With GGA-PBE, we obtain for the neutral Pb vacancy in intermetallic Ta<sub>6</sub>GaPb (space group Pm-3, No. 200) (32-atom cell, from the pure elements) (remark: doubtful) a formation energy of 2.16 eV. Calculations on the (110) face of niobium phosphide (space group I4<sub>1</sub>md, No. 109) (5.9 Å film) with PW91 yield an electron work function of 3.87 eV. Calculations on an atomically thin sheet of BiSb<sub>7</sub>S<sub>6</sub>Se<sub>6</sub> with LDA (remark: doubtful) yield an E<sub>vac</sub> − E<sub>CBM</sub> of 4.91 eV. Calculations on TaMnIrAl (space group F-43m) with SevenNet-l3i5 (machine-learned potential) yield a minimum optical phonon frequency ω<sub>min</sub> at the Γ point (imaginary modes negative) of 68.08 cm-1.